First-principles data

We ran PBEsol on r2SCAN geometries on vacancy-mediated migration of Ta in ruthenium monosilicide [#221] (on the Si sublattice, in a pair with one Si vacancy) (remark: the same calculation in r2SCAN missed its lab check; may not be converged with the cell's size) and found that its activation energy of diffusion at a fixed vacancy concentration is 4.14 eV.
When vacancy-mediated migration of Zr in iridium monosilicide [#62] (at an Ir lattice site with a paired Ir vacancy, cell axes ordered b < a < c) is calculated with RPBE on r2SCAN geometries (remark: the same calculation in r2SCAN missed its lab check; may not be converged with the cell's size), the activation energy of diffusion at a fixed vacancy concentration is 1.95 eV.
We ran r²SCAN on vacancy-mediated migration of Zn in niobium carbide [#225] (on the C sublattice, in a pair with one C vacancy) (remark: this method missed its lab check) and found that its activation energy of diffusion at a fixed vacancy concentration is 2.64 eV.
When vacancy-mediated migration of Mn in zirconium diboride [#191] (on the Zr sublattice, in a pair with one Zr vacancy) is calculated with RPBE on r2SCAN geometries (remark: the same calculation in r2SCAN missed its lab check; may not be converged with the cell's size), the activation energy of diffusion at a fixed vacancy concentration is 4.80 eV.
When vacancy-mediated migration of Au in titanium monosilicide [#62] (on the Ti site, paired with a V_Ti, axes b < c < a) is calculated with PBEsol on r2SCAN geometries (remark: the same calculation in r2SCAN missed its lab check), the activation energy of diffusion at a fixed vacancy concentration is 2.81 eV.
We ran PBEsol on r2SCAN geometries on vacancy-mediated migration of Zr in TiRu [#221] (starting from an Zr_Ru–V_Ru pair, whose minimum-energy arrangement puts Zr on the Ti sublattice) (remark: the same calculation in r2SCAN missed its lab check; a structure wasn't relaxed in its final electronic state; may not be converged with the cell's size; an upper bound) and found that its activation energy of diffusion at a fixed vacancy concentration is 3.96 eV.
When vacancy-mediated migration of Sn in AlSc [#221] (starting from an Sn_Sc–V_Sc pair, whose minimum-energy arrangement puts Sn on the Al sublattice) is calculated with r²SCAN (remark: this method missed its lab check; the whole cell distorts, so it may depend on the cell's size; may not be converged with the cell's size; an upper bound), the activation energy of diffusion at a fixed vacancy concentration is 0.89 eV.
We ran optB86b-vdW on r2SCAN geometries on vacancy-mediated migration of Cu in Al3Ru2 [#139] (on the Ru sublattice, in a pair with one Ru vacancy) (remark: the same calculation in r2SCAN missed its lab check; an upper bound) and found that its activation energy of diffusion at a fixed vacancy concentration is 2.85 eV.